Calculated properties

CdRbB₃O₆ in C2/c by r2SCAN => field gradient Vzz (Rb) 4.27 ×10²¹ V/m², field gradient's asymmetry (Rb) 0.29, quadrupole coupling size (Rb) 13.8 MHz, highest NQR line (Rb) 6.99 MHz, field gradient Vzz (Cd) 5.98 ×10²¹ V/m², field gradient's asymmetry (Cd) 0.44
Zn₈RhY₃ in R3m by r2SCAN => field gradient Vzz (Rh) 2.02 ×10²¹ V/m², field gradient's asymmetry (Rh) 0.00
GaMn₆Ge in P6̄m2 by r2SCAN => field gradient Vzz (Ga) -0.63 ×10²¹ V/m², field gradient's asymmetry (Ga) 0.16, quadrupole coupling size (Ga) 2.61 MHz, highest NQR line (Ga) 1.31 MHz, field gradient Vzz (Ge) 1.47 ×10²¹ V/m², field gradient's asymmetry (Ge) 0.38
TiCu₂K₂S₄ in P4₂/mcm by r2SCAN => field gradient Vzz (K) -0.65 ×10²¹ V/m², field gradient's asymmetry (K) 0.81, quadrupole coupling size (K) 0.953 MHz, highest NQR line (K) 0.526 MHz, field gradient Vzz (Cu) 1.74 ×10²¹ V/m², field gradient's asymmetry (Cu) 0.41